According to hybrid DFT (HSE06), a (0001)-oriented film of NbNi3 (about 13 Å thick, with Ta for the outermost Nb) has a work function Φ of 5.1 eV. At the HSE06+D3(BJ) level, a two-dimensional crystal of Zr3TaS8 (space group No. 166) (2 layers) shows a work function Φ of 5.3 eV. According to HISS, the (110) surface of MgSc5Ir4 (space group P4/mmm) (4.4 Å film) has a work function Φ of 3.7 eV. According to hybrid DFT (HSE06), the (100) surface of IrIn2O6 (space group Pnnm) (10.0 Å film) has a work function Φ of 7.0 eV. According to r2SCAN+SOC, the (110) surface of CaLa5 (space group P4/mmm) (5.1 Å film) has a work function Φ of 2.8 eV. At the DFT (r2SCAN) level, the Y2CuAl3 (010) surface (space group No. 8) (6.6 Å film) shows a work function Φ of 3.9 eV. According to r2SCAN+rVV10, the (001) surface of Au2Cu (space group I4/mmm) (17.2 Å film) has a work function Φ of 5.0 eV. At the HISS level, the Pt4Pd4Bi (100) surface (space group No. 139) (4.2 Å film) shows a work function Φ of 4.9 eV.